According to PET-OMAD-S (machine-learned potential), Pt2Mo-type VNi2 in Immm (-1% uniaxial strain along [100]) has a strain energy per atom of 0.785 meV/atom and a σ$_{uniaxial}$ (tensile > 0) of -2.406 GPa.

According to PBEsol, cooperite (PtS) (+3% (100) biaxial strain, out-of-plane dimension fixed) has a strain energy per atom of 38.04 meV/atom and an average in-plane normal stress (+ tensile, − compressive) of 10.36 GPa.

According to PBE, ordered In$_{0.5}$Al$_{0.5}$N in P3m1 (+1% biaxial strain parallel to (11$\bar{2}$0)) has a strain energy per atom of 2.504 meV/atom and an average in-plane normal stress (+ tensile, − compressive) of 2.978 GPa.

At the PBE+D3(BJ) level, 3R-MoSe$_2$ (-3% (0001) biaxial strain, out-of-plane dimension fixed) shows a strain energy per atom of 27.73 meV/atom and an average in-plane normal stress (+ tensile, − compressive) of -7.834 GPa.

According to EAM (force field), hcp Pd in P6$_3$/mmc (+2% biaxial strain parallel to (10$\bar{1}$0)) has a strain energy per atom of 8.985 meV/atom and an average in-plane normal stress (+ tensile, − compressive) of 4.715 GPa.

At the PET-OMAD-S (machine-learned potential) level, Ba2NbTiO6 in P4/mmm (+1% biaxial strain in the (110) plane) shows a strain energy per atom of 2.734 meV/atom and an average in-plane normal stress (+ tensile, − compressive) of 3.299 GPa.

According to PBEsol, ordered Ba$_{0.5}$Sr$_{0.5}$HfO$_3$ in P4/mmm (uniaxial [001] strain of +2%) has a strain energy per atom of 5.158 meV/atom and a σ$_{uniaxial}$ (tensile > 0) of 5.880 GPa.

According to optB88-vdW, Al2PBi in R-3m (+2.4% biaxial strain in the (0001) plane) (remark: doubtful: it includes the strain energy of another functional's geometry) has a strain energy per atom of -1.772 meV/atom.

According to optB88-vdW, beta-BiI (+1% (100) biaxial strain, out-of-plane dimension fixed) has a strain energy per atom of 1.189 meV/atom and an average in-plane normal stress (+ tensile, − compressive) of 0.431 GPa.

At the SevenNet-0 (machine-learned potential) level, PtPdSi$_2$ in Pmc2$_1$ (+2.4% biaxial strain parallel to (010)) shows a strain energy per atom of 5.752 meV/atom and an average in-plane normal stress (+ tensile, − compressive) of 2.447 GPa.

According to r2SCAN, B1 BaTe (uniaxial [001] strain of -2.4%) has a strain energy per atom of 6.336 meV/atom and a σ$_{uniaxial}$ (tensile > 0) of -1.986 GPa.

At the PET-OMat-S (machine-learned potential) level, PtPd2NiGe4 in Pm (+1% biaxial strain in the (001) plane) shows a strain energy per atom of 1.657 meV/atom and an average in-plane normal stress (+ tensile, − compressive) of 1.640 GPa.

At the PET-OMat-S (machine-learned potential) level, Hf2Zr5CN6 in Cm (+2.4% biaxial strain in the (001) plane, other dimensions held) shows a strain energy per atom of 23.01 meV/atom and an average in-plane normal stress (+ tensile, − compressive) of 12.09 GPa.

According to PBEsol, GaAlNP in P3m1 (+3% uniaxial strain along [0001]) has a strain energy per atom of 9.399 meV/atom and a σ$_{uniaxial}$ (tensile > 0) of 6.650 GPa.

At the PET-OMAD-S+D3(BJ) (machine-learned potential) level, Hg$_6$SeS$_2$Te$_3$ in P31m (-1.5% biaxial strain parallel to (10$\bar{1}$0)) shows a strain energy per atom of 1.897 meV/atom and an average in-plane normal stress (+ tensile, − compressive) of -0.592 GPa.

At the rigid-ion Morse (force field) level, benitoite-type BaTiSi$_3$O$_9$ (+0.5% biaxial strain parallel to (10$\bar{1}$0)) shows a strain energy per atom of 0.495 meV/atom and an average in-plane normal stress (+ tensile, − compressive) of 1.143 GPa.